When a Pb_C center in 4H-SiC (space group P63mc) (on the 2b site with 4 Si neighbours at a mean 1.88 Å) is calculated with DD-RSH-CAM, the most positive stable charge is 3 e and the lowest stable charge state q is 0.00 e.